Experimentally, Sr(ClO3)2 (Fdd2) has a density of 3.15 g/cm³ (orthorhombic, single crystal). When Sr(ClO$_3$)$_2$ (strontium chlorate) (Fdd2) is calculated with r2SCAN, the energy above hull is 115 meV/atom, the cohesive energy is 3.24 eV/atom and the density is 3.11 g/cm³.
We ran r2SCAN+rVV10 on Al(HPO$_4$)(H$_2$PO$_4$)·4H$_2$O (P2$_1$) and found that its energy above hull is 0.0 meV/atom, its cohesive energy is 4.41 eV/atom and its density is 2.27 g/cm³.